Computed values

- CdLaPS (No. 166): r²SCAN ΔH_f -1.39 eV/atom
- CsRbO2 (C2/c), on the lattice of CsKO2: LAK electron band mass 1.04 m0